DFT results

Ta$_6$Cs$_8$O$_{19}$ [I4/m]
functional: r2SCAN, under hydrostatic pressure
bulk modulus under hydrostatic pressure: 25 GPa

CdAsP [P4$_1$2$_1$2]
functional: DFT-HSE06
net moment: 0.00 μB per atom

YAsO$_4$ [P2$_1$/c]
functional: Boltzmann equation in r2SCAN
share of the lattice thermal conductivity that is tunnelling between modes at 300 K by the Boltzmann equation in r2SCAN: 15.24 %
ratio of the best direction's lattice thermal conductivity to the worst's at 300 K by the Boltzmann equation in r2SCAN: 1.11
lattice thermal conductivity in its worst direction at 300 K by the Boltzmann equation in r2SCAN: 3.01 W/(m K)
mean width of the phonons, as a share of their frequency, at 300 K by the Boltzmann equation in r2SCAN: 2.18 %
mean lattice thermal conductivity at 300 K by the Boltzmann equation in r2SCAN: 3.14 W/(m K)

beta-Ta(210) [P4$_2$/mnm]
functional: DFT-r2SCAN
surface energy: 2.85 J/m²
measured: Ta (bcc, Im-3m): mean surface energy = 2.8 J/m²

CrF2 [Pnma]
functional: r2SCAN+U
bulk modulus: 23 GPa

RhPO$_4$ [Cmcm], start: r²SCAN
functional: G0W0@r2SCAN
least direct gap by G0W0 from r2SCAN: 2.88 eV
excess of the least direct gap over the band gap by G0W0 from r2SCAN: 0.15 eV

W$_3$Nb [R$\bar{3}$m]
functional: r2SCAN, from the Fermi surface
mean plasma frequency: 6.78 eV

reidite (ZrSiO4) [I41/a]
functional: DFT-r2SCAN
lattice thermal conductivity along a at 300 K by the Boltzmann equation in r2SCAN: 18.24 W/(m K)
lattice thermal conductivity along b at 300 K by the Boltzmann equation in r2SCAN: 18.24 W/(m K)
lattice thermal conductivity along c at 300 K by the Boltzmann equation in r2SCAN: 12.13 W/(m K)
free path beyond which half of the heat is carried at 300 K by the Boltzmann equation in r2SCAN: 53.3 nm
mean lattice thermal conductivity with one isotope of each element at 300 K by the Boltzmann equation in r2SCAN: 16.52 W/(m K)
share of the heat-carrying phonons' scattering that is by four-phonon collisions at 300 K by the Boltzmann equation in r2SCAN: 1.9 %
measured: ZrSiO4 (zircon, I41/amd): thermal conductivity = 0.0401 W/(cm K) (single crystal, in the basal plane, 318.7 K, natural crystal with some impurity), thermal conductivity = 4.8 W/(m K) (along c, 298 K)

Li5Sr2Mg2O2F9 [Cmcm]
functional: DFT-r2SCAN
net moment: 0.00 μB per atom

CdCu$_2$GeTeS$_3$ [Cm]
functional: DFT-r2SCAN
volume: 21.8 Å³ per atom

Ti$_3$Si$_2$N$_6$ [P$\bar{3}$m1]
functional: DFT-r2SCAN
net moment: 0.00 μB per atom

Hg$_2$SiP$_2$S [I$\bar{4}$m2]
functional: DFT-r2SCAN
shear modulus: 26 GPa
Young's modulus: 70 GPa